Calculated properties

Formula; Space group; System; Functional; Result; experimental value
2H-ScCuO2; -; substitutional Mn impurity at the Sc site, 1-in-8 replacement; hybrid DFT (HSE06); "calculated maximum bandgap in the neighbourhood of the Fermi energy 1.863 eV; calculated energy separation between the highest filled and lowest empty states 1.479 eV; total magnetic moment per cell 4 μB; largest local spin magnetic moment μ_spin 3.844 μB"; undoped ScCuO2 (phase not stated): optical gap = 3.3 eV
orthorhombic FeZn2(001) slab; Cmcm; 10.5-Å-thick slab; DFT (PBEsol); vacuum work function 4.74 eV; -